Simulation summary

Cd28O5S23 in P-4m2 | derived from HSE06 and from an estimate of the branch point (r2SCAN+rVV10) | E_BP − E_CBM (shifted) 0.51 eV